Computed values

| formula | method | remark | harmonic free energy of adsorption at 10 Pa (200 °C) [eV] | harmonic free energy of adsorption at 10 Pa (300 °C) [eV] | harmonic free energy of adsorption at 10 Pa (400 °C) [eV] |
|---|---|---|---|---|---|
| SiH4(ads) on the mixed Ni–Si termination of NiSi(010) (unit cell edges b < a < c) | r2SCAN+rVV10//rev-vdW-DF2 | the same calculation in rev-vdW-DF2 missed its lab check on binding energies; some starts fell apart, so it may be short-lived | 0.16 | 0.39 | 0.63 |
| Rh(211) with adsorbed SiH3OC(CH3)(CHC(CH3)(O)) | RPBE//rev-vdW-DF2 | the same calculation in rev-vdW-DF2 missed its lab check on binding energies; a lower, chelated state may have been missed | 0.76 | 1.06 | 1.35 |
| c-CH2CH2CH2CHCH on CoAl(110) with mixed Al/Co termination | r2SCAN+rVV10//rev-vdW-DF2 | the same calculation in rev-vdW-DF2 missed its lab check on binding energies; the slab's lower magnetic state isn't used | -0.32 | -0.04 | 0.23 |
| CHCCHCHCHO_ads on molybdenum (110) | rev-vdW-DF2 | this method missed its lab check on binding energies | -4.66 | -4.32 | -3.99 |